With rev-vdW-DF2//r2SCAN+rVV10, we obtain for Si(111) with a full top-site H termination (one H per top Si atom) after adsorbing 2.6 HCl per nm² (1.15 nm² cell) (remark: a rebuilt layer, which a real surface needn't reach; r2SCAN+rVV10 missed its lab check on level shifts) a vacuum level offset between the modified and unmodified surfaces (modified minus unmodified), referenced to the bulk-like region of the slab of 0.37 eV.
Calculations on initially clean monoclinic HfO2(-111) with 3.1 O per nm² each replaced by 2 Cl (1.31 nm² cell) with RPBE//r2SCAN+rVV10 yield a vacuum level offset between the modified and unmodified surfaces (modified minus unmodified), referenced to the bulk-like region of the slab of 1.16 eV.